Computed values

Calculations on Li3 O5 Sb1 Zn1 [Cm, no. 8] with HSE06 yield a computed E_gap of 4.09 eV. Calculations on delafossite silver chromite with r2SCAN+U yield a formation energy of -1.65 eV/atom. Calculations on C6 K1 Pt1 Sb2 [P3m1, no. 156] with PBEsol yield a resistivity of a square wire of width 8 nm at room temperature of 32.2 μΩ·cm. With r2SCAN, we obtain for ordered ZnTe₀.₅S₀.₅ [I4̄2d, no. 122] a computed E_gap of 2.00 eV. In experiments on ZnTe0.5S0.5 (alloy), the band gap is 2.36 eV. With PBEsol with the coupling to phonons, we obtain for C2 In2 Ta1 Ti3 [P3m1, no. 156] a Sommerfeld constant γ of 6.74 mJ/(mol K²). Calculations on α-quartz SiO2 [P3221] (temperature: 300) with Boltzmann equation in PET-MAD, on a structure that the potential relaxed and DFT didn't yield a proportion of lattice thermal conductivity due to interband phonon tunnelling at room temperature (Boltzmann transport, machine-learned interatomic potential) of 5 %, a τ_4ph⁻¹/τ_tot⁻¹ for heat-carrying phonons at room temperature (machine-learned potential, Boltzmann equation) of 19 % and a MLIP-BTE mean free path Λ_50 at 50% thermal conductivity accumulation at room temperature of 9.6 nm. With r2SCAN, from the optical spectrum, we obtain for Ba1 In6 Sb2 [P4/mmm, no. 123] a plasma frequency of the Drude term of 4.98 eV. With r2SCAN+rVV10, we obtain for InGeS3 [R-3] a formation energy of -0.57 eV/atom.